Computed values

DFT (r2SCAN) predicts that CuHf2N4Sc (No. 194) has a magnetization M of 0.00 μ_B/atom.
DFT (r2SCAN) predicts that AlLaO6SrTi (No. 216) has a magnetization M of 0.00 μ_B/atom.
DFT (r2SCAN) gives F4KLiMg11O10 (No. 164) a magnetization M of 0.00 μ_B/atom.
PBE0 gives GaAl3O6 (R-3c) a magnetization M of 0.00 μ_B/atom.
DFT (r2SCAN) gives Nd2O9Ti3 (No. 165) (remark: 4f moments left out) a magnetization M of 0.00 μ_B/atom.
DFT (r2SCAN) gives Mn2As (dimanganese arsenide) (No. 129) (remark: the magnetic order is undecided) a magnetization M of 0.00 μ_B/atom.
DFT (r2SCAN) predicts that Co7GeSi17 (P21/m) has a magnetization M of 0.00 μ_B/atom.
DFT (r2SCAN) predicts that Li15MnO8 (No. 6) has a magnetization M of 0.00 μ_B/atom.
DFT (r2SCAN) predicts that PdSnTe (No. 146) has a magnetization M of 0.00 μ_B/atom.
r2SCAN+rVV10 predicts that HoNb4Se8 (No. 194) (remark: 4f moments left out; the magnetic order is undecided) has a magnetization M of 0.04 μ_B/atom.
DFT (r2SCAN) gives IrSiY (No. 62) a magnetization M of 0.00 μ_B/atom.
HSE06+D3 gives As4Ge2NiSn (No. 121) a magnetization M of 0.00 μ_B/atom.